We ran DD-r²SCAN on a titanium interstitial defect in m-hafnium(IV) oxide (total spin moment of 1 μB in the +1 charge state and 0 μB in the 0 charge state) (remark: the spin is unsure; such barriers missed their lab check, and real ones can be far lower) and found that its classical thermal barrier for electron capture from the 1D configuration-coordinate model, starting charge state +1 is 0.02 eV and its Eb (Marcus), electron capture, q = +1 is 0.01 eV.
We ran HSE06 + transition-state theory with a kT/h prefactor on threefold-coordinated Si atom bonded to two Si and one O, close to the interface of HfO2/SiO2 on Si(001) (0.6 Å into the Si from interface 1, the upper (001) face of Si against SiO2, total charge +1, reaction: Si-H + H in a bond of the channel → bare Si + H2) (remark: one path at one site in one model; the reactants have a lower arrangement; this method missed its lab check) and found that its common logarithm of the forward rate coefficient in s⁻¹, with zero-point correction, at 125 °C is 2.7 and its common logarithm of the forward rate coefficient in s⁻¹, with zero-point correction, at 400 °C is 7.1.
When the gas-phase dissociative electron attachment e⁻ + Ru(MeCp)(dmpd) → Ru(MeCp)⁻ + dmpd (dmpd: 2,4-dimethylpentadienyl) is calculated with B2GP-PLYP-D3(BJ)//ωB97X-D3(BJ) (remark: not checked against measurements; a ground state's spin is unsure; spin-contaminated), the thermodynamic threshold energy at 0 K is 5.20 eV.
When a Zn atom (bonded to 4 O; 3.51 Å from the defect) at an O vacancy holding one H (charge +1; as H on metal; the missing O was bonded to 3 Ga; nearest metals Ga at 1.7 Å, Ga at 2.0 Å, Ga at 2.2 Å, Ga at 3.5 Å and Ga at 3.5 Å) in amorphous In-Ga-Zn-O (In:Ga:Zn = 1:3:2) is calculated with r2SCAN (remark: such values missed their lab check; a learned potential made the glass), the ⁶⁷Zn quadrupole coupling constant (C_Q) is 25.0 MHz and the EFG asymmetry parameter η is 0.65.
We ran PBE0-D3(BJ)//ωB97X-D3(BJ) on the gas-phase dissociation TiCpF → TiF + Cp (remark: not checked against measurements) and found that its bond dissociation energy D_0 is 4.33 eV.
When gaseous InMe2(OSiH3) (name: dimethyl(siloxo)indium) is calculated with B2GP-PLYP-D3(BJ)//ωB97X-D3(BJ) (remark: not checked against measurements), the vertical IP is 9.59 eV, the adiabatic ionization potential is 8.70 eV, the electron affinity E(optimized neutral) − E(optimized anion) is 0.72 eV and the vertical photodetachment energy of the anion is 1.68 eV.
When an F atom (in C4F4; bonded to C; F-C 1.37 Å; one of 2 alike) of reacted hexafluorobutadiene (split into 2 × F (on Al) and C4F4 (on Al and Ni)) on clean (110)-oriented NiAl surface (adsorbate coverage of 1.08 per nm²) is calculated with r²SCAN on r²SCAN+rVV10 geometries (remark: other products may be lower), the ground-state Bader charge of F is -0.67 e, the Bader charge of F with the core hole (hole charge included) is 0.00 e, the change in adsorbate Bader electron population from the ground state to the core-hole state (overestimates electron transfer) is 0.61 and the spread of initial-state F 1s binding-energy shifts over like sites (maximum minus minimum) is 0.31 eV.
We ran r²SCAN+rVV10 on the Cl atom adsorbed on pristine Ge(100) in the p(2×2) buckled-dimer reconstruction (0.78 adsorbates per nm²) and found that its E_def,surf is 0.59 eV, its interaction energy of adsorbate and substrate frozen in their adsorbed geometries is -4.01 eV, its Ec^nl contribution to E_ads is -0.10 eV, its change in zero-point vibrational energy on adsorption is 0.03 eV and its highest adsorbate harmonic frequency is 372 cm^-1.
We ran ωB97X-D3(BJ) on gaseous HfMeF (name: fluoro(methyl)hafnium) and found that its vibrational zero-point energy is 0.949 eV, its lowest normal-mode frequency (harmonic) is 104 cm^-1 and its highest harmonic vibrational frequency is 3149 cm^-1.
We ran rev-vdW-DF2 on pseudomorphic Ti/MgO(100) with a clean substrate surface (remark: the same calculation in r2SCAN+rVV10 missed its lab check on wetting) and found that its differential formation energy per atom of monolayer 1, unstrained bulk metal reference (wetting if negative) is 1.39 eV, its formation energy per atom of monolayer 2 relative to the unstrained bulk metal is -0.42 eV, its formation energy per atom of monolayer 3 relative to the unstrained bulk metal is 0.05 eV, its change in surface free energy from the first ML at 0 K, with the metal chemical potential set to the bulk metal is 2.53 J/m² and its −E_ads per atom for the first monolayer, relative to free atoms (positive = bound) is 4.00 eV.
When the band of the O-H stretch of weakly hydrogen-bonded OH bonded to two Al (mixed with the O-H stretch of hydrogen-bonded OH bonded to two Al; one mode per cell) at the reacting site after the step O-H* + MoF6 → O-MoF5* + HF on hydroxylated α-Al2O3(0001), with 15.3 bridging OH per nm² (1.4 nm² cell) is calculated with PBEsol (remark: the product may have lower forms), the ⟨d⟩ of the stretching bonds is 0.973 Å.
We ran r²SCAN+rVV10 on a C atom (in C4H11O2Si; bonded to 2 H, C and Si) of the adsorbed product of the step O-Si(nPr)(OMe)2* + H2O → O-Si(nPr)(OH)(OMe)* + MeOH (earlier: Si(nPr)(OMe)3 binds at O-H and loses OMe as MeOH) on low-cristobalite SiO2 (101) facet terminated by single silanols at 4.9/nm² (adsorbate coverage of 0.61 per nm²) (remark: the product may have lower forms) and found that its C–H bond length is 1.10 Å, its C-C bond distance is 1.54 Å, its C–Si bond length is 1.85 Å and its z coordinate relative to the highest non-hydrogen atom of the slab without adsorbate is 2.3 Å.
We ran PBEsol + dilute-defect thermodynamics with r²SCAN vibrations on antisite silicon on the vanadium sublattice in VSi2 (vanadium disilicide) (P6222) (remark: not checked against measurements) and found that its log₁₀ of the thermal-equilibrium defect concentration per lattice site at 400 °C at exact stoichiometry is -22.1, its base-10 logarithm of the equilibrium number of defects per lattice site at 400 °C in off-stoichiometric material with 0.2 at.% excess silicon is -3.9 and its base-10 logarithm of the equilibrium number of defects per lattice site at 400 °C in off-stoichiometric material with 0.2 at.% excess vanadium is -34.3.
When wurtzite AlN with Ca on 16.7% of the cation sites and Hf on 16.7% of the cation sites ((0001) film at +2% biaxial strain, one quasi-random Al32Ca8Hf8N48 cell, single domain) is calculated with LDA (remark: not checked against measurements), the stiffness tensor element c11 is 257 GPa, the stiffness tensor element c12 is 127 GPa, the stiffness tensor element c13 is 117 GPa, the stiffness tensor element c33 is 173 GPa and the stiffness tensor element c44 is 93 GPa.
When gaseous GeMe3(OCH2CF3) (name: trimethyl(2,2,2-trifluoroethoxy)germane) is calculated with ωB97X-D3(BJ), the net Hirshfeld charge on the Ge atom is 0.47 e, the Hirshfeld group charge of each methyl ligand is -0.08 e and the Hirshfeld charge on the 2,2,2-trifluoroethoxo ligand is -0.23 e.
We ran r²SCAN-D4//ωB97X-D3(BJ) on the CF3CO2 + H channel of gas-phase CF3COOH dissociation (parent molecule: trifluoroacetic acid) (remark: not checked against measurements) and found that its bond dissociation energy D_0 is 4.40 eV.
We ran optB88-vdW//r²SCAN+rVV10 on the reaction O-H* + Ru(EtCp)2 → O-Ru(EtCp)* + EtCpH (Ru(EtCp)2 = bis(ethylcyclopentadienyl)ruthenium) at a full inhibitor layer of acetylacetone (enol) (bound by Hacac + OH* → C5H7O2* + H2O; 3.0 per nm²) on hydroxylated monoclinic ZrO2(-111) with 4.5 bridging OH nm⁻² (slab cell with a surface area of 1.33 nm²) (remark: not checked against measurements; from a constrained structure, not a true saddle) and found that its saddle-point energy relative to the isolated reactants is 4.54 eV, its activation barrier from the adsorbed state is 5.42 eV and its transition-state destabilization by the inhibitor (positive if raised), inhibited minus uninhibited surface at their respective best sites is 4.01 eV.
We ran rev-vdW-DF2 on interstitially dissolved nitrogen just under the stepped (211) face of iridium (1.4 N/nm², most stable site at depth ≤ 2.15 Å) and found that its wavenumber ν̃ of the lowest of three localised nitrogen vibrations in a static lattice is 449 cm^-1, its N vib. freq. (fixed host, 2nd highest of 3 modes) is 481 cm^-1 and its frequency ν of the stiffest of the three localized N modes with the host held fixed is 809 cm^-1.
We ran PBE0-D3(BJ)//ωB97X-D3(BJ) on the gas-phase EI fragmentation pathway NbF2Cl + e⁻ → NbFCl + F⁺ + 2e⁻ (remark: not checked against measurements) and found that its thermodynamic threshold energy at 0 K is 23.20 eV.
When the Cu vacancy on Al-terminated C2/m CuAl(110) (most stable ideal bulk termination, β = 125° cell setting) is calculated with r2SCAN (remark: this method missed its lab check on pure metals' adatoms; its lowest form is Al vacancy plus Al on Cu's site; a lower path may exist; a lower form of the defect may exist; may depend on the cell's size; this ideal face wouldn't be stable in equilibrium; the path runs obliquely to this direction), the hopping barrier along [1-10] is 1.35 eV, the transition-state energy relative to the unreconstructed defect for migration along [1-10] is 0.60 eV, the migration energy barrier transverse to [1-10] is 1.35 eV and the E_saddle (⊥ [1-10], relative to the unreconstructed defect) is 0.60 eV.
When an O atom (bonded to 2 In and 2 Zn; 3.58 Å from the defect) at an O vacancy (charge +2; the missing O was bonded to 4 In; nearest metals In at 2.3 Å, In at 2.3 Å, In at 2.3 Å, In at 2.5 Å and In at 3.3 Å) in amorphous In-Zn oxide (In:Zn = 1:1) is calculated with HSE06 on r²SCAN geometries (remark: such values missed their lab check; a learned potential made the glass; the structure isn't a minimum in HSE06; includes a lasting rearrangement of the glass), the ¹⁷O quadrupole coupling C_Q (eQV_zz/h) is 3.27 MHz.
We ran r²SCAN+rVV10 with PBEsol's Born charges and ε∞ on Sr2TiO4:K,Ta (RP structure, 2 K_Sr and 2 Ta_Ti per 4 f.u.) (lowest arrangement found, stress-free, space group P4mm, the ideal Ruddlesden-Popper cell's axes a ≤ b, single domain at 0 K and fixed strain) (remark: this method missed its lab check; functionals disagree on whether it's polar; the cell is polar, so this may be a frozen ferroelectric's response) and found that its dielectric constant along b between fields of ±1 MV/cm is 87.2, its P_ind along b at 1 MV/cm is 7.63 μC/cm2 and its stored energy density U under an electric field of 1 MV/cm along b is 3.15 J/cm³.
When an O atom (bonded to 2 In, 1 Ga and 1 Zn; 2.92 Å from the defect) at interstitial H (charge -1; as H on metal; nearest metals Zn at 1.8 Å, In at 1.9 Å, Zn at 2.4 Å, In at 3.3 Å and Zn at 3.4 Å) in amorphous In-Ga-Zn-O (In:Ga:Zn = 2:1:2) is calculated with r2SCAN (remark: such values missed their lab check; a learned potential made the glass; usually not the lowest form at this charge), the ¹⁷O quadrupole coupling C_Q (eQV_zz/h) is -2.00 MHz and the EFG asymmetry parameter η is 0.37.
When the gas-phase reaction SbMe2F → SbMe2 + F is calculated with ωB97M-V//PBE0-D3(BJ), the reaction enthalpy for bond cleavage at 298 K is 457.5 kJ mol⁻¹, the ΔG (298 K, 1 bar) is 418 kJ mol⁻¹, the ΔG (500 K, 1 bar) is 391 kJ mol⁻¹ and the ΔG (700 K, 1 bar) is 365 kJ mol⁻¹.
We ran r²SCAN on HSE06 geometries on Ti on Si's site in Si2N2O (Cmc21) (charge -1, spin 1/2, about C1 symmetry) and found that its summed spin population Σρ(N) is 0.07 electrons, its summed spin population Σρ(O) is 0.02 electrons, its summed spin population Σρ(Si) is 0.05 electrons and its summed spin population Σρ(Ti) is 0.86 electrons.
We ran r2SCAN on an O atom (neighbours Ga at 1.89 Å (which has 4 O), In at 2.13 Å (5 O), In at 2.27 Å (5 O), In at 2.32 Å (5 O)) in amorphous In-Ga-Zn-O (In:Ga:Zn = 2:2:1) (quenched structure 7, no defects) (remark: not checked against measurements; a learned potential made the glass) and found that its initial-state ΔBE(O 1s) vs. the O mean in the defect-free film is 0.46 eV.
When tricarbonyl(trimethylenemethane)ruthenium adsorbed on a full inhibitor layer of bis(dimethylamino)dimethylsilane (bound by SiMe2(NMe2)2 → SiC4H12N* + C2H6N*; 1.3 per nm²) on bare TiSi2(001) in the C54 phase (slab cell with a surface area of 1.57 nm²) is calculated with transition-state theory on optB88-vdW//r²SCAN+rVV10 (remark: not checked against measurements; the slab has a lower form; with estimated vibrations), the Arrhenius activation energy Ea,des for desorption of the intact molecule, T = 250 °C is 1.08 eV, the log10(k_des/s⁻¹) for molecular desorption at 150 °C is 6.4, the log10(k_des/s⁻¹) for molecular desorption at 250 °C is 8.8 and the log10(k_des/s⁻¹) for molecular desorption at 350 °C is 10.5.
We ran r²SCAN+rVV10 on rescaled PBEsol geometries on a (111)-oriented surface of Cu (copper) (Fm-3m) (assuming the surface does not reconstruct) (remark: not checked against measurements) and found that its E_surf is 1.82 J/m². In experiments on Cu (Fm-3m), the mean surface energy is 1.67 J/m².
We ran DD-r²SCAN on a fluorine–hydrogen defect pair (F_O–H_i) in cubic scandium sesquioxide (Ia-3) (ground-state structure at each charge state q) (remark: not checked against measurements) and found that its defect relaxation volume for q = 0 is 4.1 Å^3, its (dE_f/dε_∥)_min over orientations, (001) biaxial strain, tension positive, q = 0 is -62 meV/%, its upper bound over defect orientations of the formation energy change per unit tensile biaxial strain in the (001) plane, defect charge 0 is -47 meV/%, its rate of change of the formation energy with uniaxial-stress tensile strain along [110], q = 0, lowest value over orientations is -37 meV/% and its strain sensitivity of the defect formation energy under [110] uniaxial tensile stress, signed maximum over orientations (q = 0) is -5 meV/%.
We ran r2SCAN on an In atom (bonded to 5 O; to 6 O without the defect; 2.61 Å from the defect) at an O vacancy holding two H (charge +2; as one H on metal and a hydroxyl; the missing O was bonded to 4 In and 1 Zn; nearest metals Zn at 2.0 Å, In at 2.3 Å, In at 2.6 Å, In at 2.7 Å and In at 2.8 Å) in amorphous In-Zn oxide (In:Zn = 5:1) (remark: not checked against measurements; a learned potential made the glass; without the cell's charged background, about 0.2 eV higher per unit of positive charge; with the core hole its sign may differ) and found that its initial-state ΔBE(In 1s) vs. the In mean in the defect-free film is 0.21 eV and its initial-state In 1s core-level shift (CLS) from the same atom's binding energy in the pristine structure is 0.38 eV.
When the gas-phase reaction [BMeCl2]2 → 2 BMeCl2 is calculated with r²SCAN-D4//PBE0-D3(BJ) (remark: not checked against measurements; the dimer is a loose pair), the enthalpy of dissociation at 298 K is 10.7 kJ mol⁻¹.
We ran r2SCAN on O vacancy in the vicinity of the a-InGaZn4O7/a-HfO2 interface (at a depth of 4.0 Å in amorphous InGaZn4O7 from interface 2, with 1 Ga and 2 Zn nearest neighbors, EF = E_VBM of a-InGaZn4O7, relative to molecular O2) (remark: one site in one model; includes a wider rearrangement of the stack; not converged with the cell's size; a lower structure may be missing; not checked against measurements) and found that its ΔEf, charge state +2 is -0.02 eV.